DFT results

transition-state theory on RPBE with PBEsol's prefactor predicts that a single Au adatom on Ti(0001) under 3% of biaxial compression (remark: not checked against measurements; the program warned about an electronic state; the clean slab's structure differs between functionals; only a scale, as the barrier is under 3 kT) has a rate constant k_hop(25 °C) per path, easiest direction of 1e+11 s⁻¹, a rate constant k_hop(100 °C) per path, easiest direction of 1.8e+11 s⁻¹, a rate constant k_hop(250 °C) per path, easiest direction of 3.2e+11 s⁻¹ and a rate constant k_hop(400 °C) per path, easiest direction of 4.5e+11 s⁻¹.
transition-state theory on r²SCAN+rVV10 predicts that a single Ag adatom on 3% biaxially tensile-strained Cu(110) (remark: not checked against measurements) has a rate constant k_hop(25 °C) per path, easiest direction of 7e+07 s⁻¹, a rate constant k_hop(100 °C) per path, easiest direction of 5.3e+08 s⁻¹, a rate constant k_hop(250 °C) per path, easiest direction of 5.2e+09 s⁻¹ and a rate constant k_hop(400 °C) per path, easiest direction of 1.9e+10 s⁻¹.